- NiPRh (space group P4/nmm): PBEsol D(E) averaged from about 0.2 eV below to about 0.2 eV above E_F 0.136 states/eV per atom
- W5MoIr5Cu (space group Pm), V substituting for W (site 5 of 5), 1 in 10: MACE-MPA-0 (machine-learned potential) ΔE_sub -0.5 eV